1. ordered Sc0.25Al0.75N (Pmm2, #25): GW (G0W0 from PBEsol) theoretical lowest direct band-gap energy E_dir 4.274 eV
2. SnWO5 (Pm, #6), uniaxially strained by -3.6% along [001]: r²SCAN theoretical lowest direct band-gap energy E_dir 1.536 eV